r2SCAN+rVV10 gives an ultrathin sheet of CdCl2-type cobalt dichloride (number of layers: 3) a mean distance to the nearest neighbour of 2.426 Å, a height between the outermost atoms of 14.14 Å and a mean spacing of the layers of 5.740 Å.
GGA-PBEsol predicts that the (001) surface of Sc2SnO5 (Cmcm) (5.2 Å film) has a mean distance to the nearest neighbour of 1.946 Å, a distance between the film's outermost nuclei of 3.412 Å and a shortest distance between two atoms of 1.847 Å.